Task: estimate the dielectric-dependent PBE0 result for a-CaO deposited on InP (remark: a learned potential made the glass; this method failed its lab check).
Answer: calculated E_g of the dielectric 4.768 eV